According to r2SCAN, NbO2 (P63/mmc) (no spin) has an E_form of -2.41 eV per atom. As measured, NbO2 (I41/a) has a formation enthalpy of -795.7 kJ/mol (298 K).
According to r2SCAN, La3MnN3 (Cmcm, #63) has a ρ_calc of 6.81 g/cm^3, a cohesive energy E_c of 5.40 eV per atom and a N(E_F) of 0.31 per eV per atom.
According to HSEsol, SrCaIn4P4 (P-3m1, #164) has a calculated direct band gap of 1.19 eV, a ρ_calc of 4.76 g/cm^3 and a ΔE vs. competing phases of 1 meV per atom.
At the HSEsol level, LuCuS2 (P6_3mc, #186) shows an E_form of -1.58 eV per atom.
At the PBE level, LiSrAlF6 (F-43m, #216) shows a ρ_calc of 3.45 g/cm^3, a ΔE vs. competing phases of 49 meV per atom and a cohesive energy E_c of 5.04 eV per atom. In experiments on LiSrAlF6 (trigonal, P-31c), the density is 3.45 g/cm³ (300 K).
According to r²SCAN+rVV10, CaMn2Bi2 (P-3m1, #164) has an energy released on N2 uptake of 3.39 eV per molecule.
At the HSE06 level, BaCaMgTe2Se (Cmcm, #63) shows a calculated direct band gap of 2.48 eV.
At the HSE06 level, Ca2TeSe (P4/nmm, #129) shows a calculated direct band gap of 2.41 eV.
At the a fit to the RPA's screening (on r²SCAN's bands) level, ilmenite-type MgSnO3 (R-3) shows a screening parameter of 1.44 Å⁻¹.
According to r²SCAN+U, CrO(SO4) (P-1, #2) has a ρ_calc of 3.38 g/cm^3.
At the PBEsol level, PdH (F-43m) shows an E_form of -0.17 eV per atom.
According to r2SCAN, Zr3Ni4Sb4 (P-43m, #215) has a ρ_calc of 7.44 g/cm^3 and a cohesive energy E_c of 4.88 eV per atom.